Crystal	Space group	Method	Electron density of states mass [m_e]	Effective density of conduction states at 300 K [per cm³]	Distance to the next conduction band of its spin [eV]	Hole mass [m_e]	Hole density of states mass [m_e]	Effective density of valence states at 300 K [per cm³]
YbSeO3Cl	Pnma, no. 62	r2SCAN	30	4.1e+21	0.00	4.9	5.8	3.5e+20